{"formula": "amorphous In-Ga-Zn-O (In:Ga:Zn = 5:1:3)", "case": "O atom (bonded to 2 Ga and 2 Zn; 3.93 Å from the defect) at an O vacancy (charge 0; the missing O was bonded to 1 Ga and 2 Zn; nearest metals Ga at 1.6 Å, Zn at 1.7 Å, Zn at 1.8 Å, In at 3.0 Å and Ga at 3.4 Å)", "xc": "r2SCAN meta-GGA", "remark": "such values missed their lab check; a learned potential made the glass", "oxygen-17 quadrupolar coupling C_Q [MHz]": 3.20, "quadrupole asymmetry parameter η": 0.74}
{"formula": "amorphous InGaZnO4 (cooled at 270 K/ps)", "case": "Ga atom (bonded to 4 O; to 5 O without the defect; 3.19 Å from the defect) at interstitial H (charge -1; as H on metal; nearest metals Zn at 1.7 Å, In at 1.8 Å, Zn at 2.9 Å, Ga at 3.2 Å and In at 3.4 Å)", "xc": "r2SCAN meta-GGA", "remark": "not checked against measurements; a learned potential made the glass; usually not the lowest form at this charge; includes a lasting rearrangement of the glass; without the cell's charged background, about 0.2 eV higher per unit of positive charge; with the core hole its sign may differ", "Ga 1s binding energy shift in the initial-state approximation, relative to the Ga mean in the pristine film [eV]": 0.15, "Ga 1s binding energy shift without final-state effects, relative to the same atom in the absence of the defect [eV]": 0.30}